First-principles data

C₅Hf₂Ta₃ (R-3m), +1% [1-100] uniaxial strain | DFT-PBEsol | average transverse strain: -0.215 %
CdS₄Sn₃ (R-3m), -3% [0001] uniaxial strain | DFT-PBE | average transverse strain: 0.994 %
InGaSb2 (P3m1), -2.4% uniaxial strain along [11-20] | DFT-PBEsol | average transverse strain: 0.614 %
ordered AgTa₀.₅Nb₀.₅O₃ (R-3), +1% [0001] uniaxial strain | DFT-PBEsol | average transverse strain: -0.357 %
As₂CoEuMn (I-4m2), +2.4% [110] uniaxial strain | DFT-PBEsol | average transverse strain: -0.815 %
Sr3MgPtO6 (R-3c), -1.6% uniaxial strain along [1-100] | DFT (LDA) | average transverse strain: 0.434 %
ordered In₀.₅Al₀.₅As₀.₅Sb₀.₅ (P3m1), -0.5% [11-20] uniaxial strain | DFT-PBEsol | average transverse strain: 0.135 %
AlB2-type HfB2 (P6/mmm), -1.6% uniaxial strain along [0001] | DFT-r2SCAN | average transverse strain: 0.303 %
ordered MoSe₀.₂₅Te₁.₇₅ (P3m1), +1% [1-100] uniaxial strain | rev-vdW-DF2 | average transverse strain: -0.264 %
AlC₂Ta₃ MAX phase, -1.5% [0001] uniaxial strain | DFT (LDA) | average transverse strain: 0.383 %
Y5Si3C (P63/mcm), +3.6% uniaxial strain along [1-100] | DFT-PBE | average transverse strain: -0.874 %
Hf3Ti2N5 (R-3m), -1% uniaxial strain along [0001] | DFT-PBE | average transverse strain: 0.297 %
C₄Ta₃W (R-3m), +1% [0001] uniaxial strain | DFT-PBEsol | average transverse strain: -0.285 %
ordered In₀.₅Al₀.₅Sb (P3m1), +2% [11-20] uniaxial strain | DFT-r2SCAN | average transverse strain: -0.501 %
CdHgBe2S4 (P3m1), +0.75% uniaxial strain along [0001] | DFT-PBEsol | average transverse strain: -0.267 %
hexagonal Lu₂O₃, +0.8% [0001] uniaxial strain | DFT-PBE | average transverse strain: -0.194 %